Computed values

compound & space group & theory & remark & largest imaginary phonon frequency [cm-1] & high-frequency edge of the phonon DOS [cm-1] & frequency of the highest longitudinal optical (LO) mode at the Γ point [cm-1] \\
\hline
zinc titanium oxide Zn$_2$Ti$_3$O$_8$ & C2/m, No. 12 & DFT-r2SCAN & has imaginary modes & -34 & 750 & 750 \\